PET-OMat-S (machine-learned potential) gives InAl₂Co₅ [Cmmm, #65] a formation energy of -0.16 eV/atom.

HSE06 predicts that Fe5Ni6Sn [C2/m] (remark: doubtful: it includes the strain energy of another functional's geometry) has a formation energy of -0.17 eV/atom.